Calculated properties

## sapphire (Al2O3), point defect Mo_Al, charge +1, spin 1, about C1 symmetry, nucleus: Al with 6 O at 1.85 to 1.97 Å, 3.29 Å from the atom with the most spin
PBEsol on HSE06 geometries results
remark: the isotropic part lacks core polarization
²⁷Al Fermi contact coupling A_iso: 10.0 MHz
²⁷Al anisotropic hyperfine constant b (A∥ = a + 2b): 0.94 MHz

## gas-phase oxidative addition of H2O to Ir(Me-amd)(CO)2 to give IrH(Me-amd)(OH)(CO)2, Me-amd: N,N'-dimethylacetamidinate
transition-state theory with Eckart tunneling on PW6B95-D3(BJ)//ωB97X-D3(BJ) results
remark: the same calculation in ωB97M-V missed its lab check on rates; may be far slower at low pressure
log10 of the bimolecular rate constant in cm³/(molecule·s) at 100 °C (high-pressure limit): -36.1
log10 of the bimolecular rate constant in cm³/(molecule·s) at 200 °C (high-pressure limit): -31.5
log10 of the bimolecular rate constant in cm³/(molecule·s) at 300 °C (high-pressure limit): -28.3
log10 of the bimolecular rate constant in cm³/(molecule·s) at 400 °C (high-pressure limit): -26.1

## breaking of the Si-N bond in a cluster model of SiBN, SiF3-NHBH2, on reaction with OH⁻ in the aqueous phase, 1 M etchant, 3 more waters treated explicitly, associative channel
B3LYP-D4/C-PCM results
remark: this method missed its lab check; ωB97M-V's Si-N barriers are far below those from measured etch rates
ΔG at 25 °C from the lower to the upper of the two points defining the ωB97M-V barrier: 97.5 kJ mol⁻¹

## Pt(CH2CHCH2)_ads → Pt_ads + CH2CHCH2_ads on platinum (111)
optB88-vdW//rev-vdW-DF2 results
remark: this method puts whole depositions too far uphill
ΔE of reaction with adsorbates at infinite separation: 0.37 eV

## bare, unpassivated (001) surface of the monoclinic polymorph of HfO2, F atom (bonded to N, and to Hf of the surface) of intact adsorbed NF3, θ = 0.95 nm⁻²
HSE06 ΔSCF on r2SCAN+rVV10 geometries results
remark: not checked against measurements; the surface is metastable, as it has a lower form; at best metastable, as a reacted form is lower; less sure, as electrons probably drifted into a level that the hole pulls down
F 1s XPS chemical shift referenced to the F atom bonded to N in the free NF3 molecule: -1.73 eV

## product complex of the gas-phase protolysis Cu(P(CH3)3)(acac) + HCl → Cu(P(CH3)3)Cl + Hacac, singlet; Hacac: acetylacetone (enol), acac: acetylacetonate
ωB97X-D3(BJ) results
H-O bond distance (bond that forms during the reaction): 1.01 angstrom
Mayer bond index of the H-O bond that the reaction creates: 0.84

## amorphous form of InGaZnO4, Zn atom (bonded to 4 O; 3.66 Å from the defect) at an O vacancy with one H 4.0 Å away (charge -1; as H on metal; the missing O was bonded to 1 In, 1 Ga and 1 Zn; the metals nearest to the vacant site are Ga at 1.4 Å, In at 1.7 Å, Zn at 2.2 Å, Zn at 3.3 Å and In at 3.5 Å)
r2SCAN meta-GGA results
remark: not checked against measurements; a learned potential made the glass; metals trap two of the electrons, and in HSE06 such forms are almost never as stable as charge +1; without the cell's charged background, about 0.2 eV higher per unit of positive charge; with the core hole its sign may differ
Zn 1s BE shift (initial state only) vs. mean Zn BE of the defect-free film: 0.40 eV
initial-state ΔBE(Zn 1s) vs. the same atom without the defect: 0.13 eV

## N dangling-bond defect (two Si back bonds) near the nitrogen-incorporated SiO2/Si(110) interface, 0.3 Å into the amorphous SiO2 from interface 2, total charge 0, reaction: N-H + H′2 → N-H′ + HH′
r2SCAN+rVV10 results
remark: one path at one site in one model; the same calculation in HSE06 missed its lab check
forward activation energy: 3.23 eV
barrier height for the reverse reaction: 3.23 eV
total-energy change from initial to final state: 0.00 eV

## α-cristobalite SiO2(101) surface with 4.9 single silanol groups per nm², band of the bend of OH bonded to Si (mixed with the Si-O stretch of OH bonded to Si; motion of the slab's own bonds; 3 modes per cell) at the reacting site after the step O-H* + HfI4 → O-HfI3* + HI, cell covering 1.6 square nanometres
r2SCAN+rVV10 results
remark: such values missed their lab check in r2SCAN+rVV10; the product may have lower forms; less sure, as it couples to atoms that were held
harmonic freq. (intensity-weighted avg.): 872 cm-1

## zinc blende GaN co-doped with 12.5% Li and 25% Zr on the cation sites, unstressed, disorder represented by a single Ga30Zr12Li6N48 quasirandom cell
HSE06 on r2SCAN+rVV10 geometries results
remark: not checked against measurements
relative energy with respect to the wurtzite phase: 106.7 meV per formula unit

## clean bixbyite Y2O3(111) surface, surface Y atom (bonded to 5 O, and to O of the adsorbate; 0.8 Å below the adsorbate-free surface's top heavy atom; one of 2 alike) beside reacted EtOH (split into C2H5O (on Y) and H (on O)), θ = 0.52 nm⁻²
r2SCAN ΔSCF on r2SCAN+rVV10 geometries results
remark: its lab check passed, but had no case like this; other products may be lower; less sure for a transition metal in a compound
yttrium 3d5/2 core-electron binding energy shift (ΔCEBE) from the same level in the substrate: 0.30 eV
ΔBE_initial(Y 3d5/2) vs. substrate peak: 0.14 eV
final-state relaxation term in BE(Y 3d5/2) − BE(substrate Y 3d5/2): 0.16 eV

## the reaction Co(iPr-amd)2* → Co(iPr-amd)* + iPr-amd* on Co/Si-terminated CoSi(100) precovered with 10.2 H per nm², 1.56 nm² cell, iPr-amd: N,N'-diisopropylacetamidinate
harmonic transition-state theory on optB88-vdW//rev-vdW-DF2 results
remark: the same calculation in rev-vdW-DF2 missed its lab check on clean surfaces' barriers; only an estimate, as no saddle converged; may be too fast, as any rise to the separated fragments isn't counted
common logarithm of the reaction probability per surface collision from the gas phase at 300 °C, layer blocking not included: 0.0

## gaseous Al(NEtMe)2, name: bis(ethylmethylamido)aluminium
CCSD(T)//ωB97X-D3(BJ) results
remark: not checked against measurements
vertical ionization energy: 7.07 eV
IP_ad: 5.73 eV
vertical electron affinity (VEA): 0.78 eV
adiabatic electron affinity: 1.24 eV
vertical detachment energy (VDE) of the anion: 1.57 eV

## initially bare Ag(111), after adsorbing 4.6 S per nm², 0.86 nm² cell
r2SCAN+rVV10 results
remark: a rebuilt layer, which a real surface needn't reach
avg. Bader partial charge, added S on 4 Ag: -0.63 e
d(S-Ag), mean for added S bonded to 4 Ag: 2.518 angstrom

## As_Ga point defect near the Al2O3/As-terminated GaAs(001) heterointerface, in GaAs, 8.1 Å off interface 2, lower face (001) of GaAs terminated by As against Al2O3, bonded to 4 As
HSE06 hybrid DFT results
remark: one site in one model; this method missed its lab check
(+1/0) charge transition level above the a-Al2O3 VBM: 4.38 eV
conduction band minimum of amorphous Al2O3 minus the (+1/0) charge transition level: 1.06 eV

## unsaturated bond on a Si atom bonded to three other Si atoms, close to the interface of HfO2 on Si(001), 0.7 Å into the Si from interface 2, the lower (001) face of Si against HfO2, total charge 0, reaction: Si• + HCl → Si-Cl + H
LC-ωPBE results
remark: one path at one site in one model; the bonds that change differ from those named; an end point may not be fully relaxed; not checked against measurements
E(separated products) − E(separated reactants): 0.15 eV

## amorphous InGaZnO_x (In/Ga/Zn molar ratio 2/3/1), O atom (bonded to 1 In, 1 Ga and 1 Zn; 1.63 Å from the defect) at interstitial H (charge +1; as a hydroxyl; nearest metals Ga at 2.6 Å, Zn at 2.6 Å, In at 2.7 Å, In at 2.7 Å and In at 2.7 Å)
r2SCAN meta-GGA results
remark: such values missed their lab check; a learned potential made the glass; the structure isn't a minimum in HSE06; includes a lasting rearrangement of the glass
nuclear quadrupole coupling constant C_Q of ¹⁷O: -4.34 MHz
EFG asymmetry parameter η: 0.61

## TiN (Fm-3m), Ca migration by the vacancy mechanism, on Ti's site, paired with a vacancy of Ti, rich limits set by the pure elements or spontaneous vacancies, ignoring other compounds
RPBE on r2SCAN geometries results
remark: the same calculation in r2SCAN missed its lab check; diffusion in real samples may be far faster
Q with thermal equilibrium vacancies (Ti-rich limit): 5.09 eV
Q with thermal equilibrium vacancies (N-rich limit): 3.33 eV

## cubic InAl3P4 (P-43m, No. 215), point defect Pd_i, chemically ordered alloy
HSE06 hybrid DFT results
remark: a lower state may be missing; this method missed its lab check on levels
full width at half maximum of the emission band at 300 K for electron capture at charge +1: 0.29 eV

## amorphous Ga-Zn oxide (Ga:Zn = 1:1), O atom (bonded to 2 Ga and 2 Zn at 1.92 to 2.09 Å), defect-free, quenched sample 8
r2SCAN meta-GGA results
remark: such values missed their lab check; a learned potential made the glass
nuclear quadrupole coupling constant C_Q of ¹⁷O: 3.16 MHz
EFG asymmetry parameter η: 0.52

## thermal ALD of ZrSi2 on Si-terminated ZrSi2(021) (axes c < a < b) from Zr(N(CH3)2)4, then SiH3CH3, doses: 10 Pa for 2 s then 100 Pa for 10 s, with 5 s purges
a mean-field microkinetic model on optB88-vdW//rev-vdW-DF2 (worse than guessing on published processes) results
remark: this model missed its lab check; growth from the precursor alone may be false; the model has no sink for the precursor's carbon, so any that stays limits growth; saturation is unsure, as dense layers rebuild the surface; no growth of ZrSi2, with solid ZrC favoured; that may be false, as this functional puts deposition too far uphill; not yet steady
net number of Si atoms deposited per unit area per cycle at 200 °C: 0.00 atoms/nm²
net number of Zr atoms deposited per unit area per cycle at 200 °C: 0.098 atoms/nm²

## a-InGaO (In:Ga = 2:1), In atom (bonded to 6 O; 3.87 Å from the defect) at an O vacancy holding one H (charge +1; as H on metal; the missing O was bonded to 1 In and 2 Ga; nearest metals In at 1.6 Å, Ga at 1.9 Å, Ga at 3.2 Å, In at 3.2 Å and Ga at 3.3 Å)
r2SCAN meta-GGA results
remark: such values missed their lab check, which had only other elements; a learned potential made the glass; includes a lasting rearrangement of the glass
¹¹⁵In C_Q: 360 MHz
EFG asymmetry parameter η: 0.18

## free pair of neutral hafnium and mercury atoms, spin treatment: unrestricted, state: lowest found
scalar-relativistic CCSD(T) results
remark: unlike r2SCAN's
net unpaired electron count at an internuclear distance of 1.8 Å: 2
net unpaired electron count at an internuclear distance of 2 Å: 2

## AlCl2 on Al-terminated D0₂₃-ZrAl3(110)
optB88-vdW//rev-vdW-DF2 results
remark: the same calculation in rev-vdW-DF2 missed its lab check
reaction energy of formation from solid aluminum, gaseous HCl and gaseous H2: -3.57 eV

## the aqueous equilibrium [Sn(C6H4O2)(OH)2(H2O)2] + C6H6O2 ⇌ [Sn(C6H4O2)2(H2O)2] + 2 H2O, ligand, in any protonation state: catecholate
ωB97M-V/C-PCM//B3LYP-D4 with no outer waters results
remark: not checked against measurements, and ωB97M-V/SMD's mean absolute error on binding constants is 9.3 log units
decadic logarithm of Keq at 25 °C: 0.8

## H-covered diamond(001)-2×1, reaction SiH3(g) + H* → SiH4(g) (abstraction by a radical) at a surface C atom, 1.01 nm² cell
RPBE//r2SCAN+rVV10 results
remark: not checked against measurements
adsorption energy of the reactant before it reacts (negative values mean binding): 0.07 eV
reaction energy from separated reactants to separated products: 0.55 eV
reaction energy from separated reactants to adsorbed products, before desorption: 0.67 eV
desorption energy E_des (gaseous product): -0.12 eV

## substitutional zinc (Zn_Si) near the interface in an amorphous SiO2-on-InGaZnO4 stack, both layers amorphous, at a depth of 0.8 Å in amorphous SiO2 from interface 2, 4-fold coordinated by O
r2SCAN meta-GGA results
remark: one site in one model; includes a wider rearrangement of the stack; involves a charge at which the stack's own anions bond to each other; not converged with the cell's size; the same calculation in HSE06 missed its lab check
effective correlation energy U_eff at charge state -1: 0.29 eV

## ligand-exchange pathway from MoBr4 + SiH(CH3)3 to MoHBr3 + SiBr(CH3)3 in the gas phase
CCSD(T)//ωB97X-D3(BJ) results
remark: not checked against measurements
ΔH of reaction at 298 K: 7.0 kJ mol⁻¹

## tetragonal InAlP2 (P-4m2, No. 115), point defect C_Al
DD-RSH-CAM results
remark: a charge may not be stable; this method missed its lab check on levels
FWHM at 300 K of the luminescence from hole capture by a centre of charge 0: 0.49 eV

## reaction TiCl4* → TiCl3* + Cl* on Al-terminated γ-TiAl(110) precovered with 3.7 CH3CH(CH2)CH3 per nm², 1.37 nm² of surface per periodic cell
harmonic transition-state theory on r2SCAN+rVV10//rev-vdW-DF2 results
remark: the same calculation in rev-vdW-DF2 missed its lab check on clean surfaces' barriers; the barrier may be too high, as the path starts above the reactants' lowest state; the surface itself rearranges; the layer rearranges into a higher form than its reference, and a lower one may exist; may include a further rebuilding of the surface; any barrier to entering the layer is left out; the slab's lower magnetic state isn't used; may be too fast, as any rise to the separated fragments isn't counted
common logarithm of the reaction probability per surface collision from the gas phase at 300 °C, layer blocking not included: -2.2

## decomposition of AlH(CH3)2* to Al(CH3)2* + H* over Al/Co-terminated CoAl(110) in the presence of coadsorbed CH3 (6.6 nm⁻²), 0.91 nm² of surface per periodic cell
harmonic transition-state theory on r2SCAN+rVV10//rev-vdW-DF2 results
remark: the same calculation in rev-vdW-DF2 missed its lab check on clean surfaces' barriers; the layer rearranges into a higher form than its reference, and a lower one may exist; an adsorbed state may be short-lived; the slab's lower magnetic state isn't used
log10 of the reverse rate constant in s⁻¹ at 300 °C, per site at unit coverages: 11.4

## clean rutile GeO2(110) surface, etch step *OH + *OH → *O + H2O(g) (H2O forming from OH and a neighbouring OH; once the site has reacted with 2 HCl), computational cell spanning 1.07 nm² in the surface plane
rev-vdW-DF2//r2SCAN+rVV10 results
remark: not checked against measurements; other bonds change too; sensitive to the slab's thickness; the initial surface may have a lower form
reaction energy (to the separated products, at the best site found): 2.04 eV